{"formula": "LaN2 (110)", "sg": "Fm-3m", "case": "4.1 Å film", "xc": "HSE06", "remark": "doubtful: it includes the strain energy of another functional's geometry", "surface energy [J/m²]": -2.60}
{"formula": "BaNiGa2", "sg": "R-3m", "case": "(10-10) surface, 6.0 Å film", "xc": "HSE06", "remark": "doubtful: it includes the strain energy of another functional's geometry", "surface energy [J/m²]": 0.95}
{"formula": "Sc6PtSe2", "sg": "P-62m", "case": "(10-10) surface, 6.5 Å film", "xc": "PBEsol", "surface energy [J/m²]": 0.92}
{"formula": "Cd2SeTe (100)", "sg": "P4/nmm", "case": "4.2 Å film", "xc": "vdW-DF3-opt2", "remark": "doubtful: it includes the strain energy of another functional's geometry", "surface energy [J/m²]": 0.40}
{"formula": "MgHf2Zr (110)", "sg": "P4mm", "case": "6.6 Å film", "xc": "SCAN+rVV10", "remark": "doubtful: it includes the strain energy of another functional's geometry", "surface energy [J/m²]": 1.80}
{"formula": "Ni2VP3 (010)", "sg": "Pmc21", "case": "8.6 Å film", "xc": "MACE-MPA-0 (machine-learned potential)", "surface energy [J/m²]": 1.72}
{"formula": "InAl2N3 (100)", "sg": "Imm2", "case": "9.6 Å film", "xc": "PBEsol", "surface energy [J/m²]": 1.96}
{"formula": "Cs2ThI6", "sg": "P-3m1", "case": "(10-10) surface, 14.5 Å film", "xc": "PET-MAD-S 1.6+D3(BJ) (machine-learned potential)", "surface energy [J/m²]": 0.15}
{"formula": "AgTeI (010)", "sg": "C2/m", "case": "10.5 Å film", "xc": "PBEsol", "surface energy [J/m²]": 0.38}
{"formula": "PtSeTe (010)", "sg": "C2/m", "case": "4.0 Å film", "xc": "mBEEF", "remark": "doubtful: it includes the strain energy of another functional's geometry", "surface energy [J/m²]": 0.52}
{"formula": "iridium monosilicide (IrSi)", "sg": "P21/c", "case": "(010)-oriented surface, 20.5 Å film", "xc": "HISS", "remark": "doubtful: it includes the strain energy of another functional's geometry", "surface energy [J/m²]": 2.54}
{"formula": "Mg4La2PtPd (010)", "sg": "Amm2", "case": "10.7 Å film", "xc": "HSE06", "remark": "doubtful: it includes the strain energy of another functional's geometry", "surface energy [J/m²]": 1.00}
{"formula": "Fe5Co4Pd", "sg": "P4/m", "case": "(110) surface, 9.0 Å film", "xc": "EAM (force field)", "surface energy [J/m²]": 2.00}
{"formula": "CsVS3 (110)", "sg": "P-1", "case": "9.9 Å film", "xc": "LDA", "remark": "doubtful: it includes the strain energy of another functional's geometry", "surface energy [J/m²]": 0.33}
{"formula": "Hf2Zr3N4", "sg": "P-3m1", "case": "(10-10) surface, 11.1 Å film", "xc": "HISS", "remark": "doubtful: it includes the strain energy of another functional's geometry", "surface energy [J/m²]": 2.65}
{"formula": "CaPtAl (100)", "sg": "Pnma", "case": "3.5 Å film", "xc": "r2SCAN+D3(BJ)-ATM+SOC", "remark": "doubtful: it includes the strain energy of another functional's geometry", "surface energy [J/m²]": 1.38}